First-principles data

When LiScTeSe (space group P3m1, #156) is calculated with r²SCAN, the r2SCAN-calculated ε_inf is 7.00. When Ge₂TeS₂ (space group Cc, #9) is calculated with r²SCAN, the r2SCAN-calculated ε_inf is 6.39. When Ga2Te3 (space group Cc) is calculated with r²SCAN, the r2SCAN-calculated ε_inf is 9.57. We ran r²SCAN on CuBCl4 (space group P-42c) and found that its r2SCAN-calculated ε_inf is 3.24. We ran r²SCAN on Hg2GeSe4 (space group I-4) and found that its r2SCAN-calculated ε_inf is 9.42. When K₃SbS₄ (space group I4̄3m, #217) is calculated with r²SCAN, the r2SCAN-calculated ε_inf is 3.80. When NaGe₂N₃ (space group Cmc2₁, #36) is calculated with r²SCAN, the r2SCAN-calculated ε_inf is 4.67. We ran r²SCAN on Zn₃BeS₄ (space group I4̄2m, #121) and found that its r2SCAN-calculated ε_inf is 5.33. When AgPt₂Se₃ (space group P3̄m1, #164) is calculated with r²SCAN, the r2SCAN-calculated ε_inf is 26.54. When InAsO₃ (space group Pnma, #62) is calculated with r²SCAN, the r2SCAN-calculated ε_inf is 4.67. We ran r²SCAN on HfS3 (space group P21/m) and found that its r2SCAN-calculated ε_inf is 6.96. We ran r²SCAN on Mg₂ZnO₃ (space group Immm, #71) and found that its r2SCAN-calculated ε_inf is 3.51.